According to DFT-r2SCAN, Al2Zn10Y (Fmmm) has a density of 6.57 g/cc, an energy above the convex hull of competing phases of 22 meV atom⁻¹, an energy of cohesion of 2.19 eV atom⁻¹ and a density of states at the Fermi level of 0.22 per eV per atom. At the r²SCAN+D4 level, AsP (P63mc) shows a density of 3.89 g/cc, an energy above the convex hull of competing phases of 63 meV atom⁻¹ and a density of states at the Fermi level of 0.11 per eV per atom. According to r²SCAN+rVV10, phosphonium bromide (P4/nmm) has a density of 2.50 g/cc, an energy above the convex hull of competing phases of -123 meV atom⁻¹ and an energy of cohesion of 2.62 eV atom⁻¹. In the lab, PH4Br (P4/nmm) shows a density of 2.38 g/cm³. According to r²SCAN+rVV10, ZnKP (P63/mmc) has a density of 3.16 g/cc, an energy above the convex hull of competing phases of -103 meV atom⁻¹ and an energy of cohesion of 2.63 eV atom⁻¹. At the DFT-r2SCAN level, FeYB4 (Pbam) shows a density of 5.43 g/cc, an energy above the convex hull of competing phases of -21 meV atom⁻¹, an energy of cohesion of 6.18 eV atom⁻¹ and a density of states at the Fermi level of 0.20 per eV per atom. At the DFT-r2SCAN level, In2ZnCo (P42/mnm) shows a density of 7.89 g/cc, an energy above the convex hull of competing phases of 8 meV atom⁻¹ and an energy of cohesion of 2.79 eV atom⁻¹. According to DFT-r2SCAN, TiScS3 (R-3) has a density of 3.11 g/cc, an energy above the convex hull of competing phases of 40 meV atom⁻¹ and an energy of cohesion of 5.39 eV atom⁻¹. At the r²SCAN+rVV10 level, Bi4Ta16Y4Sb5O4 (Cmmm) shows a density of 12.18 g/cc, an energy of cohesion of 6.49 eV atom⁻¹ and a density of states at the Fermi level of 0.547 per eV per atom. At the r²SCAN+rVV10 level, GaIn2LiAs2Se2 (P-4m2) shows a density of 5.00 g/cc, an energy above the convex hull of competing phases of 15 meV atom⁻¹ and an energy of cohesion of 3.38 eV atom⁻¹. According to DFT-r2SCAN, Pb3Th5B (P63/mcm) has a density of 11.38 g/cc, an energy above the convex hull of competing phases of -23 meV atom⁻¹, an energy of cohesion of 5.42 eV atom⁻¹ and a density of states at the Fermi level of 0.78 per eV per atom. At the DFT-r2SCAN level, W2YO6 (Pmc21) shows a density of 8.05 g/cc, an energy above the convex hull of competing phases of 123 meV atom⁻¹, an energy of cohesion of 6.71 eV atom⁻¹ and a density of states at the Fermi level of 0.16 per eV per atom. At the DFT-r2SCAN level, Ba3BO4F (I4/mcm) shows a density of 6.13 g/cc, an energy above the convex hull of competing phases of 115 meV atom⁻¹ and an energy of cohesion of 5.76 eV atom⁻¹.